Calculated properties

Within LAK on r²SCAN geometries, an O atom (neighbours Ga at 1.91 Å (which has 5 O), Zn at 1.94 Å (3 O), In at 2.12 Å (5 O); 2.93 Å from the defect) at an O vacancy (charge +1; the missing O was bonded to 1 In, 1 Ga and 2 Zn; nearest metals Ga at 1.6 Å, In at 2.1 Å, Zn at 2.5 Å, Zn at 2.5 Å and Zn at 3.7 Å) in amorphous InGaZnO4 (cooled at 3 K/ps) (remark: a learned potential made the glass; this form is never the stable one in HSE06) is found to have a l = 0 component of the spin population in the atom's PAW augmentation sphere of 0.005 electrons and a p spin population ρ$_{p}$ inside the atom's PAW sphere of 0.066 electrons.